DFT results

When cleavage through a sheet of Sn on Fe sites in the (110) plane of Fe (Im-3m) (4.55 Sn per nm² or 1 per 4 primitive cells of the plane, neutral cell, cut between atomic planes 1.97 Å apart) is calculated with r2SCAN+rVV10 on rescaled PBEsol geometries (remark: the same calculation in PBEsol missed its lab check), the change in the relaxed work of separation per Sn atom (its segregation energy from the crystal to the new surface, negative if it embrittles) is -2.02 eV and the relative change in the relaxed work of separation (from the pure crystal's) is -24.4 %.